Simulation summary

[DFT-r2SCAN] orthorhombic Nb₆Mo₅Pt [#71], O interstitial: O binding energy (one added atom) = 2.12 eV, relaxation volume Ω_rel of an interstitial oxygen atom = 7.8 Å^3, change in total cell magnetisation on addition of one oxygen atom = 0.00 Bohr magnetons